Simulation summary

amorphous SiO₂ film surface with an areal OH density of 4.1/nm², reaction [C5H13O2Si]* + Mo(cht)(CO)3 → [C5H13O2Si]Mo(cht)(CO)2* + CO (Mo(cht)(CO)3 = tricarbonyl(cycloheptatriene)molybdenum) at a full inhibitor layer of trimethoxy(propyl)silane (bound by Si(nPr)(OMe)3 + H* → SiC5H13O2* + CH4O; 2.8 per nm²), 1.45 nm² cell by r2SCAN+rVV10 (remark: not checked against measurements; an unconfirmed saddle; one patch of a glass that a learned potential made; the slab has a lower form) -> saddle-point energy relative to the isolated reactants 1.27 eV, activation barrier relative to the adsorbed state 1.87 eV
clean (0001) facet of Ru, reaction [CH3O3S]* + Hf(NMe2)4 → NMe2* + [CH3O3S]Hf(NMe2)3* (Hf(NMe2)4 = tetrakis(dimethylamido)hafnium) at a full inhibitor layer of methanesulfonic acid (bound by MeSO3H → CH3SO3* + ½ H2; 5.7 per nm²), less one molecule per cell,, 1.57 nm² cell by r2SCAN+rVV10 (remark: not checked against measurements) -> saddle-point energy relative to the isolated reactants 0.88 eV, activation barrier relative to the adsorbed state 2.26 eV
a-Si₃N₄ with 4.3 NH₂/nm² and 4.3 NH/nm², reaction [C2H3O2]* + HfCp2Cl2 → Cl* + [C2H3O2]Hf(C5H5)2Cl (HfCp2Cl2 = dichlorobis(cyclopentadienyl)hafnium) at a full inhibitor layer of acetic acid (bound by AcOH + NH2* → C2H3O2* + NH3; 4.3 per nm²), 1.16 nm² cell by HSE06-D3(BJ)//r2SCAN+rVV10 (remark: not checked against measurements; from a constrained structure, not a true saddle; its edge-sharing tetrahedra may be unusually reactive; one patch of a glass that a learned potential made; the slab has a lower form) -> saddle-point energy relative to the isolated reactants 1.76 eV, activation barrier relative to the adsorbed state 2.73 eV
clean (110) facet of W, reaction Hf(NMe2)4 → Hf(NMe2)3* + NMe2* (Hf(NMe2)4 = tetrakis(dimethylamido)hafnium) at a full inhibitor layer of chlorotrimethylsilane (bound by SiMe3Cl → SiC3H9* + Cl*; 2.0 per nm²), 1.48 nm² cell by r2SCAN+rVV10 (remark: not checked against measurements; from a constrained structure, not a true saddle; the inhibitors move aside, over an unknown barrier) -> saddle-point energy relative to the isolated reactants -0.14 eV, activation barrier relative to the adsorbed state 0.81 eV, shift of the transition-state energy by the inhibitor, inhibited less uninhibited surface, each at its best site 3.45 eV
amorphous Al₂O₃ film surface with an areal OH density of 7.2/nm², reaction O-[C3H9Si]* + HfCl4 → O-HfCl3* + [C3H9Si]Cl at a full inhibitor layer of (dimethylamino)trimethylsilane (bound by SiMe3(NMe2) + H* → SiC3H9* + C2H7N; 2.7 per nm²), 1.11 nm² cell by optB88-vdW//r2SCAN+rVV10 (remark: not checked against measurements; one patch of a glass that a learned potential made; the slab has a lower form) -> saddle-point energy relative to the isolated reactants 0.34 eV, activation barrier relative to the adsorbed state 1.14 eV, E(adsorbed products) − E(separated reactants) -0.52 eV, overall energy change of reaction from isolated reactants to isolated products -0.62 eV